With GGA-PBEsol, we obtain for tetragonal Pt₄Mo (I4/m, No. 87) an elastic constant C33 of 433.3 GPa, an elastic constant C44 of 162.2 GPa, a Drude plasma energy (mean over directions) of 4.044 eV, a Drude plasma energy (in the basal plane) of 4.042 eV, a Drude plasma energy (along c) of 4.049 eV and a resistivity times mean free path, ρλ (mean over directions) of 11.90 10⁻¹⁶ Ω m².

With GGA-PBEsol, we obtain for tetragonal Al₃Ni₄Ta₂Ge₃ (I4/mmm, No. 139) (remark: without LO-TO splitting) a highest zone-center phonon of 324 cm⁻¹.

With GGA-PBEsol, we obtain for tetragonal TiAg₂MgSe₄ (I4̄, No. 82) (under +1.5% shear between [110] and [001]) a lowest optical phonon at the zone centre (negative if imaginary) of 22.80 cm⁻¹, a mean electronic relative permittivity of 8.851 and a long-wavelength refractive index (mean over directions) of 2.975.

With optB88-vdW, we obtain for L12 SnPt₃ a lowest optical phonon at the zone centre (negative if imaginary) of 78.73 cm⁻¹.

Calculations on cubic Ru₂ZrSi (Fm3̄m, No. 225) (-1% strain applied along the [001] axis) with r²SCAN yield an energy relative to the unstrained cell of 1.744 meV/atom and a uniaxial stress, positive in tension of -3.685 GPa.

Calculations on tetragonal Ga₅As₄Sb (I4̄m2, No. 119) with r²SCAN yield a density of 5.347 g/cm³, a mean distance to the nearest neighbour of 2.483 Å, a lattice constant a of 4.077 Å, a lattice constant c of 28.78 Å and a mean distance from the Ga site to its 4 nearest neighbours of 2.496 Å.

With HSE06, we obtain for trigonal Ir₂SrO₆ (P3̄1m, No. 162) (under +1.8% shear between [112̄0] and [11̄00]) a largest spin moment on one atom of 0.001 μB.

With r²SCAN, we obtain for tetragonal CdRbPO₄ (I4̄, No. 82) a volume of 19 Å³ per atom.